Computed values

r2SCAN+rVV10 gives a sheet of WMoS2Te2 (Pm) (1 layer) an IP of 5.2 eV.

DFT-r2SCAN gives calcium tungstate (010) (P2/c) (11.5 Å thick film) an IP of 7.7 eV.

WC predicts that CdZn2O3 (100) (I-4m2) (5.0 Å thick film) has an IP of 5.2 eV.

r2SCAN+D3(BJ) gives a sheet of VSe2 (Cmce) (1 layer) an IP of 5.9 eV.

MS-B86bl predicts that ordered GaP0.5As0.5 (010) (P21/m) (5.9 Å thick film) has an IP of 4.9 eV.

DFT-r2SCAN predicts that Mg2CuInS4 (100) (I-42m) (5.6 Å thick film) has an IP of 4.9 eV.

DFT-PBEsol gives zinc metatitanate (010) (Cmc21) (6.8 Å thick film) an IP of 6.5 eV.

PBEsol+D3(BJ) gives the (11-20) surface of CsRbHCl (R3m) (4.5 Å film) an IP of 3.5 eV.

DFT-HSE06 gives Li2PbGeS3Se (010) (Cm) (9.2 Å thick film) an IP of 5.7 eV.

DFT-PBEsol gives Sc2Ga3AlN6 (010) (Cmmm) (12.8 Å thick film) an IP of 3.8 eV.

DFT-r2SCAN predicts that the (11-20) surface of La2PAs (R-3m) (8.5 Å film) has an IP of 3.5 eV.

DFT-r2SCAN gives the (100) surface of RbGdTe4 (P4/nbm) (6.8 Å film) an IP of 5.0 eV.

LAK predicts that KBaSb (110) (F-43m) (17.3 Å thick film) has an IP of 3.2 eV.

DFT-r2SCAN gives Pb3Se2Te (11-20) (P-3m1) (6.6 Å thick film) an IP of 4.4 eV.

DFT-HSE06 gives a two-dimensional (2D) nanosheet of platinum disulfide (Pbca) (thickness of 4 layers) an IP of 5.8 eV.

DFT-r2SCAN predicts that Sr2Ti2AsSbOF2 (100) (I4mm) (4.0 Å thick film) has an IP of 3.3 eV.